Simulation summary

| Compound | Space group | Functional | Result | experiment |
|---|---|---|---|---|
| B3 Ni4 | C2/c | DFT (r2SCAN) | density 7.60 g/cm³; energy above competing phases -16 meV/atom; cohesive energy 5.59 eV/atom; states at Fermi level 0.39 per eV per atom | density = 7.43 g/cm³ (monoclinic, theoretical density from lattice) |
| Al4 N5 Y1 | Cmc2₁ | DFT (r2SCAN) | density 3.82 g/cm³; energy above competing phases 98 meV/atom; cohesive energy 5.84 eV/atom | - |
| Ge1 O5 W1 | P2₁2₁2₁ | r²SCAN+rVV10 | density 5.35 g/cm³; energy above competing phases 116 meV/atom; cohesive energy 5.85 eV/atom | - |
| HfMnZn2 | R-3m | DFT (r2SCAN) | density 9.56 g/cm³; energy above competing phases 38 meV/atom; cohesive energy 3.32 eV/atom; states at Fermi level 0.39 per eV per atom | - |
| H3 La1 Rh1 | Pm3̄m | DFT (r2SCAN) | density 7.48 g/cm³; energy above competing phases 5 meV/atom; cohesive energy 3.91 eV/atom; states at Fermi level 0.31 per eV per atom | - |
| Ca1 Ga1 Ge1 Mn3 | P6̄m2 | DFT (r2SCAN) | density 5.32 g/cm³; energy above competing phases 137 meV/atom; cohesive energy 3.35 eV/atom; states at Fermi level 0.49 per eV per atom | - |
| MgInMoO4 | Imma | r²SCAN+U | density 5.80 g/cm³; energy above competing phases 13 meV/atom | - |
| NiAuSn2Bi4 | P3 | r²SCAN+rVV10 | density 9.81 g/cm³; energy above competing phases 65 meV/atom; cohesive energy 3.27 eV/atom; states at Fermi level 0.31 per eV per atom | - |